Simulation summary

Compound	System	Method	Remark	Result
MoF6 adsorbed on bare RuO2(110)	coverage 0.85 per nm², intact	vdW-DF2	the same calculation in r2SCAN+rVV10 missed its lab check; at best metastable, as a reacted form is lower in r2SCAN+rVV10	adsorption energy (negative if bound) -1.73 eV
bis(N,N'-diisopropylacetamidinato)manganese adsorbed on bare Cu(111)	non-dissociative adsorption, θ = 0.67 nm⁻²	r2SCAN+rVV10	this method missed its lab check; partly dissociated, with a bond stretched by over 18%	adsorption energy (negative if bound) -2.01 eV
3-hexyne adsorbed on amorphous SiO2 with 4.1 Si-CH3 per nm²	non-dissociative adsorption, θ = 0.69 nm⁻²	RPBE-D3//r2SCAN+rVV10	not checked against measurements; one small patch, and a learned potential made the glass; at best metastable, as a reacted form is lower in r2SCAN+rVV10	adsorption energy (negative if bound) -0.69 eV
SiHMe3 adsorbed on Si0.5Ge0.5(100)-(2×1), with one H on each dimer atom	non-dissociative adsorption, θ = 0.82 nm⁻²	r2SCAN+rVV10	not checked against measurements; one random arrangement of the alloy	adsorption energy (negative if bound) -0.31 eV
AlMe3 adsorbed on hydroxylated wurtzite ZnO(0001), with 5.6 bridging OH per nm²	coverage 0.92 per nm², intact	RPA+rSE@PBEsol//r2SCAN+rVV10	not checked against measurements; partly dissociated, with a bond stretched by over 18%; the slab has an unscreened polarization field; counts from the monomer, though the vapour can be largely dimers; at best metastable, as a reacted form is lower in r2SCAN+rVV10; a bond of the surface opens	adsorption energy (negative if bound) -1.95 eV
BCl₃ adsorbed on the (0001) face of β-Si₃N₄ carrying 6.0 × 10¹⁴ cm⁻² OH and 6.0 × 10¹⁴ cm⁻² NH	non-dissociative adsorption, θ = 0.67 nm⁻²	RPBE-D3//r2SCAN+rVV10	not checked against measurements; the surface is metastable, as it has a lower form; a bond of the surface opens	adsorption energy (negative if bound) -0.80 eV
SiCl4 adsorbed on zinc-blende ZnS(110), with one H2S for each top Zn, a third of them split into SH and H	non-dissociative adsorption, θ = 0.82 nm⁻²	r2SCAN+rVV10 in VASP	not checked against measurements	adsorption energy (negative if bound) -0.41 eV
RuCp2 adsorbed on Al-terminated RuAl(100)	-	RPBE//rev-vdW-DF2	the same calculation in rev-vdW-DF2 missed its lab check	adsorption energy (negative if bound) 0.15 eV; formation energy (against Ru(s), CH4(g) and H2(g)) 13.14 eV
C₂H₂ adsorbed on the clean Ir(111) surface	non-dissociative adsorption, θ = 0.98 nm⁻²	RPBE	the same calculation in r2SCAN+rVV10 missed its lab check	adsorption energy (negative if bound) -2.23 eV
Al(CH3CH(CH2)CH3)2(N(CH3)2) adsorbed on Al/Sc-terminated Al3Sc(111)	-	r2SCAN+rVV10//rev-vdW-DF2	the same calculation in rev-vdW-DF2 missed its lab check	adsorption energy (negative if bound) -2.06 eV; formation energy (against Al(s), CH4(g), NH3(g) and H2(g)) 5.57 eV
Mo(CO)₆ adsorbed on hydroxylated m-ZrO₂(-111), 4.5 bridging OH nm⁻²	non-dissociative adsorption, θ = 0.75 nm⁻²	rev-vdW-DF2//r2SCAN+rVV10	not checked against measurements	adsorption energy (negative if bound) -0.51 eV
SiMe3(NMe2) adsorbed on a free sheet of graphene	non-dissociative adsorption, θ = 0.77 nm⁻²	r2SCAN+rVV10	not checked against measurements	adsorption energy (negative if bound) -0.53 eV
PhSH adsorbed on bare monoclinic WO3(001)	non-dissociative adsorption, θ = 0.92 nm⁻²	HSE06-D3//r2SCAN+rVV10	not checked against measurements	adsorption energy (negative if bound) -1.20 eV
EtSH adsorbed on bare bixbyite In2O3(111)	coverage 0.56 per nm², intact	ωB97M-V//r2SCAN+rVV10	not checked against measurements; at best metastable, as a reacted form is lower in r2SCAN+rVV10	adsorption energy (negative if bound) -1.00 eV
CHF3 adsorbed on bare rutile TiO2(110)	coverage 0.87 per nm², intact	HSE06-D3//r2SCAN+rVV10	not checked against measurements; depends on the slab's thickness	adsorption energy (negative if bound) -0.52 eV
Mo(CO)₆ on an initially clean (100) surface of TiN	non-dissociative adsorption, θ = 0.86 nm⁻²	vdW-DF2	the same calculation in r2SCAN+rVV10 missed its lab check	adsorption energy (negative if bound) -0.81 eV
SO₂ on Ru(0001) with one hcp-hollow O per four surface Ru atoms in a (2×2) arrangement	non-dissociative adsorption, θ = 0.99 nm⁻²	vdW-DF2	not checked against measurements	adsorption energy (negative if bound) -0.92 eV
CO on hydroxylated hexagonal La₂O₃(0001) at 10.0 OH nm⁻²	non-dissociative adsorption, θ = 0.83 nm⁻²	r2SCAN+rVV10	not checked against measurements; one of several forms of this termination; the surface is metastable, as it has a lower form	adsorption energy (negative if bound) -0.32 eV
acetylacetone (enol) adsorbed on AlN(0001), with NH2 on three in four of the top Al atoms and NH3 on the rest	coverage 1.00 per nm², intact	ωB97M-V//r2SCAN+rVV10	not checked against measurements; the slab has an unscreened polarization field	adsorption energy (negative if bound) -0.67 eV
SiBrI3 adsorbed on Si-terminated hexagonal MoSi2(10-11)	-	RPBE//rev-vdW-DF2	the same calculation in rev-vdW-DF2 missed its lab check	adsorption energy (negative if bound) 0.32 eV; formation energy (against HBr(g), SiH4(g), HI(g) and H2(g)) -2.07 eV
HfCl₄ adsorbed on H-terminated Ge(100)-(2×1) with one H per dimer atom	non-dissociative adsorption, θ = 0.78 nm⁻²	RPA@PBEsol//r2SCAN+rVV10	not checked against measurements	adsorption energy (negative if bound) -0.50 eV
AlMe3 on the 2×1-reconstructed Si(100) surface, Cl-terminated with one Cl on each dimer atom	non-dissociative adsorption, θ = 0.85 nm⁻²	r2SCAN+rVV10	not checked against measurements; counts from the monomer, though the vapour can be largely dimers; at best metastable, as a reacted form is lower in r2SCAN+rVV10	adsorption energy (negative if bound) -0.38 eV
WOCl4 adsorbed on bare α-Al2O3(0001)	coverage 0.73 per nm², intact	rev-vdW-DF2//r2SCAN+rVV10	not checked against measurements; partly dissociated, with a bond stretched by over 18%; at best metastable, as a reacted form is lower in r2SCAN+rVV10; a bond of the surface opens	adsorption energy (negative if bound) -2.78 eV
CO* on O-precovered Rh(111), 9.9 O nm⁻²	surface cell area 1.01 nm²	RPBE//rev-vdW-DF2	the same calculation in rev-vdW-DF2 missed its lab check on clean surfaces; the layer rearranges into a higher form than its reference, and a lower one may exist; the search may have missed a lower arrangement of the layer	adsorption energy (negative if bound) -0.72 eV; change in adsorption energy from the clean surface (positive if weaker) 0.86 eV
atomic I on the mixed Al/Ir-terminated IrAl(110) surface	-	r2SCAN+rVV10//rev-vdW-DF2	the same calculation in rev-vdW-DF2 missed its lab check	adsorption energy (negative if bound) -3.08 eV; formation energy (against HI(g) and H2(g)) -1.99 eV
(CH3)3CNH2 adsorbed on Mo(321)	-	r2SCAN+rVV10//rev-vdW-DF2	the same calculation in rev-vdW-DF2 missed its lab check	adsorption energy (negative if bound) -1.77 eV; formation energy (against CH4(g), NH3(g) and H2(g)) 1.16 eV
CH₃NCCH₂ on a ScSi(010) surface terminated by both Sc and Si atoms (indexed with c < a < b)	-	optB88-vdW//rev-vdW-DF2	the same calculation in rev-vdW-DF2 missed its lab check	adsorption energy (negative if bound) -2.80 eV; formation energy (against CH4(g), NH3(g) and H2(g)) 2.22 eV
HCl adsorbed on the clean Ag(111) surface	non-dissociative adsorption, θ = 0.87 nm⁻²	vdW-DF2	the same calculation in r2SCAN+rVV10 missed its lab check	adsorption energy (negative if bound) -0.16 eV
H₂S adsorbate on a hydroxylated Y₂O₃(111) surface (bixbyite structure) with a bridging OH coverage of 3.1 per nm²	non-dissociative adsorption, θ = 0.52 nm⁻²	r2SCAN+rVV10	not checked against measurements; at best metastable, as a reacted form is lower in r2SCAN+rVV10	adsorption energy (negative if bound) -0.66 eV
SiMe4 adsorbed on hydroxylated rutile SnO2(110), with 4.7 terminal OH and 4.7 bridging OH per nm²	coverage 0.78 per nm², intact	rev-vdW-DF2//r2SCAN+rVV10	not checked against measurements; depends on the slab's thickness	adsorption energy (negative if bound) -0.36 eV
AlH2(iPr-amd) adsorbed on Al-terminated θ-CuAl2(001)	iPr-amd: N,N'-diisopropylacetamidinate	r2SCAN+rVV10//rev-vdW-DF2	the same calculation in rev-vdW-DF2 missed its lab check	adsorption energy (negative if bound) -2.21 eV; formation energy (against Al(s), CH4(g), NH3(g) and H2(g)) 4.96 eV
BCl₃ on an initially clean (110) surface of In₀.₅Ga₀.₅As	non-dissociative adsorption, θ = 0.69 nm⁻²	rev-vdW-DF2//r2SCAN+rVV10	the same calculation in r2SCAN+rVV10 missed its lab check; the alloy is an ordered stand-in	adsorption energy (negative if bound) -1.07 eV